{"formula": "monoclinic CsEuW₂O₈", "sg": "C2/c, no. 15", "xc": "DFT-r2SCAN", "number of electrons in occupied 5p states per Cs atom": 5.9, "cesium 5p band centre (filled states only, valence band top at zero) [eV]": -5.42, "number of electrons in occupied 5d states per Eu atom": 1.1, "europium 5d band centre (filled states only, valence band top at zero) [eV]": -2.78, "number of electrons in occupied 4f states per Eu atom": 6.2, "europium 4f band centre (filled states only, valence band top at zero) [eV]": -0.93}
{"formula": "C4H11NO6P2", "sg": "P-1", "xc": "r2SCAN+rVV10 shifted to the HSE06 gap", "direct absorption edge (α = 1 μm⁻¹) [eV]": 7.88, "calculated absorption onset energy minus bandgap [eV]": 0.32, "direct absorption edge (α = 10 μm⁻¹) [eV]": 8.60, "589 nm absorption coefficient due to k-conserving transitions [per μm]": 0.00, "ideal solar cell efficiency η (thickness L = 0.5 μm, direct absorption) [%]": 0.0}
{"formula": "tetragonal Ag₂ZnSbS₄", "sg": "I-4, no. 82", "xc": "DFT-r2SCAN", "antimony site moment [μ_B]": 0.08, "sulfur site moment [μ_B]": 0.12}
{"formula": "triclinic C₁₀H₁₄N₂O₂S", "sg": "P-1, no. 2", "xc": "r2SCAN+rVV10", "H–N nearest-neighbor distance [Å]": 1.03, "C–H nearest-neighbor distance [Å]": 1.08, "C–N nearest-neighbor distance [Å]": 1.28, "NN C–C separation [Å]": 1.39, "O–S nearest-neighbor distance [Å]": 1.43}
{"formula": "tetragonal Cu₂CrSe₄", "sg": "I-42m, no. 121", "xc": "r2SCAN+rVV10", "CBM effective mass [mₑ]": 1.80}
{"formula": "orthorhombic Sr₂Ni₃Ge₅", "sg": "Ibam, no. 72", "xc": "DFT-r2SCAN", "calculated energy band gap [eV]": 0.00}
{"formula": "trigonal LiRaPO₄", "sg": "P31c, no. 159", "xc": "DFT-r2SCAN", "m* of holes parallel to the (001) plane [mₑ]": 4.0, "hole eff. mass (c direction) [mₑ]": 1.7}
{"formula": "monoclinic CaBiBS₄", "sg": "C2/m, no. 12", "xc": "DFT-r2SCAN", "r2SCAN gap without SOC [eV]": 2.09}
{"formula": "YCuAl3", "sg": "Pnma", "xc": "DFT-r2SCAN", "mean imaginary part of the interband dielectric function from 800 to 2500 nm": 38}
{"formula": "cubic Ba₂AgBi", "sg": "Fm-3m, no. 225", "xc": "r2SCAN+rVV10", "energy above the ground-state hull [meV atom⁻¹]": 48, "cohesive energy [eV/atom]": 3.33, "theoretical density [g/cm3]": 6.76, "formation energy per atom including spin-orbit coupling [eV/atom]": -0.784}
{"formula": "monoclinic Sm(SO₄)(OH)", "sg": "P2₁/c, no. 14", "xc": "DFT-r2SCAN", "hole effective mass at 2° from [10−1] [mₑ]": 1.8, "hole effective mass at 24° from [101] [mₑ]": 3.8, "b-axis hole mass m_h,b [mₑ]": 29}
{"formula": "orthorhombic Gd₂Au", "sg": "Pnma, no. 62", "xc": "DFT-r2SCAN", "V/N [Å3/atom]": 27.1}